Simulation summary

Calculations on orthorhombic ZrTiS₃O (Amm2) with DFT (PBE) yield a ΔHf of -1.7 eV atom⁻¹. Calculations on trigonal VZrHfN₃ (P3m1) with PET-OMat-S (machine-learned potential) yield an atomic volume of 11 Å³ per atom.